{"formula": "2H-WS₂", "sg": "#194", "case": "sulfur–tungsten divacancy", "xc": "r²SCAN", "binding energy Eb for Vac_S⁰ + Vac_W⁰ → (Vac_S–Vac_W)⁰ (> 0 is attractive) [eV]": 2.00, "binding energy Eb for Vac_S⁰ + Vac_W⁻² → (Vac_S–Vac_W)⁻² (> 0 is attractive) [eV]": 1.76}
{"formula": "quartz-type GeO₂", "case": "O vacancy defect paired with interstitial H", "xc": "HSE06", "remark": "shallow levels aren't counted", "lowest stable charge state [e]": -1}
{"formula": "barium gallium aluminum telluride (BaGaAlTe₄)", "sg": "#125", "case": "Al vacancy defect", "xc": "r²SCAN+rVV10 with HSE06 band edges", "remark": "further charges may be stable", "(+2/+1) charge transition level above the VBM [eV]": 0.31, "(+2/+1) charge transition level below the CBM [eV]": 1.35, "(+1/-1) charge transition level above the VBM [eV]": 0.68, "(+1/-1) charge transition level below the CBM [eV]": 0.99}
{"formula": "Ag1 Al3 As2 Se2", "sg": "#115", "case": "Eu atom occupying an Ag lattice site, at the allowed chemical potentials that minimize its formation energy", "xc": "r²SCAN with HSE06 band edges", "remark": "further charges may be stable", "formation energy ΔEf with the Fermi level at the center of the bandgap [eV]": 1.62}
{"formula": "diamond (C)", "case": "lattice vacancy paired with interstitial H", "xc": "HSE06", "M_tot (q = +1) [Bohr magnetons]": 0, "M_tot (q = 0) [Bohr magnetons]": 1, "M_tot (q = -1) [Bohr magnetons]": 2, "M_tot (q = -2) [Bohr magnetons]": 1}
{"formula": "O6 Si2 Zr1", "sg": "#15", "case": "Si self-interstitial", "xc": "HSE06", "(+4/+2) charge transition level above the VBM [eV]": 2.77, "(+4/+2) charge transition level below the CBM [eV]": 4.02, "(+2/+1) charge transition level above the VBM [eV]": 4.41, "(+2/+1) charge transition level below the CBM [eV]": 2.37, "(+1/0) charge transition level above the VBM [eV]": 4.78, "(+1/0) charge transition level below the CBM [eV]": 2.01}
{"formula": "CdS₀.₅Se₀.₅", "sg": "#186", "case": "random alloy", "xc": "r²SCAN+rVV10", "formation energy from the elements [eV per atom]": -0.75}
{"formula": "Mg2 O4 Si1", "sg": "#227", "case": "interstitial H, at the allowed chemical potentials that minimize its formation energy", "xc": "r²SCAN with HSE06 band edges", "defect formation energy at the valence band maximum (q = +1) [eV]": -1.55, "defect formation energy at the valence band maximum (q = 0) [eV]": 4.25, "defect formation energy at the valence band maximum (q = -1) [eV]": 8.23}
{"formula": "AgZnVO4", "sg": "I-4", "case": "Zn on V's site", "xc": "r²SCAN with HSE06 band edges", "remark": "further charges may be stable", "number of unpaired spins in charge state 0": 1, "number of unpaired spins in charge state -2": 1, "number of unpaired spins in charge state -3": 0.00}
{"formula": "Ba₅V₃O₁₂F apatite", "case": "(101̄0) facet, BaO₂-terminated, with Ba₂O beneath and, on the other side, Ba-terminated, with O beneath", "xc": "r²SCAN", "average surface energy [J m⁻²]": 0.78, "occupied surface-state energy referenced to the valence band top [eV]": 0.92, "bulk CBM minus lowest unoccupied surface-state energy [eV]": 0.16, "isotropic part of the mean tensile surface stress [N/m]": -0.2}
{"formula": "quadruple perovskite SrCu₃Fe₄O₁₂", "sg": "#204", "case": "(110) facet, terminated by 2 O, with O beneath", "xc": "r²SCAN", "electron work function [eV]": 5.53}
{"formula": "Fe3Ge", "sg": "Fm-3m", "case": "(111) surface, ending in half a plane of Fe over Ge", "xc": "r²SCAN", "electron work function [eV]": 4.29}
{"formula": "fresnoite-type Ba₂VSi₂O₈", "xc": "r²SCAN+U", "net magnetization [μ_B/atom]": 0.00}
{"formula": "P2 S8 Zn3", "sg": "#118", "case": "(001) facet, terminated by half a plane of Zn, with Zn and 2 S beneath, from the bulk band edges", "xc": "HSE06", "electron affinity χ [eV]": 3.89}
{"formula": "rubidium chromium oxide (Rb₂CrO₄)", "sg": "#62", "case": "(001) facet, Rb-terminated, with 2 O beneath, from the bulk band edges", "xc": "HSE06", "ionization potential (IP) [eV]": 6.37}
{"formula": "Ca1 Cu1 O7 P2", "sg": "#14", "case": "(100) facet, Ca-terminated, with O beneath, from the bulk band edges", "xc": "r²SCAN", "ionization potential (IP) [eV]": 5.23}
{"formula": "C₃H₁₂NNaO₈P₂", "sg": "#2", "case": "(010) facet, O-terminated, with H beneath", "xc": "r²SCAN+rVV10", "theoretical electronic band gap of the surface [eV]": 5.22}
{"formula": "Ba₅Ag₂ intermetallic", "sg": "#15", "case": "(100) facet, Ba-terminated, with Ag beneath", "xc": "r²SCAN", "vertical relaxation of surface barium (negative towards the centre of the slab) [angstrom]": -0.23}
{"formula": "MnAl₀.₅Mg₀.₅Ge", "sg": "#129", "case": "random alloy", "xc": "r²SCAN", "formation energy from the elements [eV per atom]": -0.21}
{"formula": "niobium palladium selenide (Nb₂Pd₃Se₈)", "sg": "#55", "case": "Nb vacancy defect", "xc": "r²SCAN with HSE06 band edges", "emission FWHM at 300 K for hole capture in charge state 0 [eV]": 0.19}
{"formula": "pyrophyllite dehydroxylate (Al₂Si₄O₁₁)", "case": "interstitial H", "xc": "HSE06", "(+1/-1) charge transition level above the VBM [eV]": 3.95, "(+1/-1) charge transition level below the CBM [eV]": 2.17}
{"formula": "wurtzite BeTe", "sg": "#186", "case": "Te self-interstitial", "xc": "r²SCAN with HSE06 band edges", "(+2/+1) charge transition level above the VBM [eV]": 0.10, "(+2/+1) charge transition level below the CBM [eV]": 2.82, "(+1/0) charge transition level above the VBM [eV]": 0.26, "(+1/0) charge transition level below the CBM [eV]": 2.66, "(0/-2) charge transition level above the VBM [eV]": 2.31, "(0/-2) charge transition level below the CBM [eV]": 0.60}
{"formula": "bixbyite In₂O₃", "case": "Sn atom occupying an In lattice site paired with a Ti atom occupying an In lattice site", "xc": "PBE0", "binding energy Eb for Sn_In⁺¹ + Ti_In⁺¹ → (Sn_In–Ti_In)⁺² (> 0 is attractive) [eV]": -0.34}
{"formula": "SnVI4", "sg": "C2/m", "xc": "r²SCAN+U+rVV10", "ionization potential (IP) of the isolated layer [eV]": 5.52, "E_vac − E_CBM (monolayer) [eV]": 3.19, "single-layer total magnetization [μB per formula unit]": 3, "vertical distance between the top and bottom atoms of a layer [angstrom]": 3.56, "bulk interlayer spacing [angstrom]": 6.88, "minimum interatomic separation between neighbouring layers [angstrom]": 4.08}
{"formula": "Cd1 Ge2 P4 Zn1", "sg": "#82", "case": "(001) facet, terminated by half a plane of P, with CdGe beneath, from the bulk band edges", "xc": "HSE06", "electron affinity χ [eV]": 3.93}
{"formula": "cesium lithium mercury telluride (CsLiHgTe₂)", "sg": "#119", "case": "N atom occupying a Te lattice site", "xc": "r²SCAN+rVV10 with HSE06 band edges", "number of unpaired spins in charge state 0": 1, "number of unpaired spins in charge state -1": 0.00}
{"formula": "SrAu2S2", "sg": "I41/amd", "case": "Au vacancy", "xc": "HSE06", "(+1/-1) charge transition level above the VBM [eV]": 0.51, "(+1/-1) charge transition level below the CBM [eV]": 1.91}
{"formula": "BaTiRuO6", "sg": "P312", "case": "(0001) surface, ending in half a plane of Ba over 3 O", "xc": "r²SCAN", "vertical relaxation of surface barium (negative towards the centre of the slab) [angstrom]": -0.52}
{"formula": "PrRhSi2", "sg": "Cmcm", "case": "(110) surface, ending in Pr over Si", "xc": "r²SCAN", "electron work function [eV]": 3.04}
{"formula": "Ni1 O3 Se1", "sg": "#62", "case": "(100) facet, terminated by 2 O, with O beneath", "xc": "r²SCAN+U", "occupied surface-state energy referenced to the valence band top [eV]": 0.60, "bulk CBM minus lowest unoccupied surface-state energy [eV]": 0.10, "scalar surface stress ½ Tr f (positive if tensile) [N/m]": 1.6}
{"formula": "Ga₀.₇₅₆In₀.₂₄₄Sb", "sg": "#216", "case": "random alloy", "xc": "HSE06", "theoretical Eg (with SOC) [eV]": 0.44, "theoretical bandgap bowing coefficient b [eV]": 0.50}
{"formula": "Ag1 P1 S4 Zn1", "sg": "#33", "case": "Co atom occupying a Zn lattice site, at the allowed chemical potentials that minimize its formation energy", "xc": "r²SCAN with HSE06 band edges", "remark": "further charges may be stable", "formation energy ΔEf with the Fermi level at the center of the bandgap [eV]": 0.08}